Computed values

## 4H-SiC (P63mc), S on C's site next to interstitial C, on the hexagonal site of C, net spin 0 μB at charge 0 and 1 μB at charge -1
HISS results
remark: it has rearranged away from the named sites; from an extrapolated curve; such barriers missed their lab check, and real ones can be far lower
Marcus-theory energy barrier to electron capture, initial charge 0: 0.05 eV